[ωB97M-V/C-PCM//B3LYP-D4] H3PO4 + Si(OH)3(NHSiF3) → Si(OH)3(NH2) + SiF3(OP(O)(OH)2) in aqueous solution, undissociated species, c = 1 mol/L, pure H2O as implicit solvent only (remark: checked against only a few measurements): free energy of reaction ΔGr (T = 25 °C) = -9.8 kJ mol⁻¹
[HSE06] an adatom of Ni on the Se face on free-standing monolayer MoSSe (Janus 2H): stable charge state at midgap Fermi level = 0.00 e, highest stable charge state = 1 e, q_min (stable charge states) = 0.00 e
[HSE06] monoclinic zirconium dioxide (space group No. 14), Y(Zr) center, charge 0, spin 1/2, about C1 symmetry, nucleus: O with 3 Zr at 2.05 to 2.17 Å, 2.77 Å from the atom with the most spin (remark: a lower, rearranged state exists): ¹⁷O principal hyperfine coupling constant (smallest in magnitude) = 0.07 MHz, intermediate-magnitude principal value of the ¹⁷O hyperfine tensor = -0.31 MHz, ¹⁷O A-tensor eigenvalue of largest magnitude = -29.5 MHz, core-polarisation term of the isotropic ¹⁷O HFCC = 8.26 MHz
[r²SCAN-D4/SMD//B3LYP-D4] the aqueous cleavage of the Si-C bond of Si(OH)F2-CH2SiH3 (a cluster model of SiC or SiCO) by F⁻ with NH4⁺, 3 further explicit waters, etchant at 1 mol/L, its parts already together, associative path (remark: this method missed its lab check; B3LYP-D4 and ωB97M-V disagree, so the saddle may be misplaced): Gibbs free energy barrier at 25 °C (largest rise from the reactants or any preceding minimum) = 121.8 kJ mol⁻¹, log10 of the Eyring rate constant per bond (s⁻¹) at 25 °C and 1 M preassociated etchant = -8.5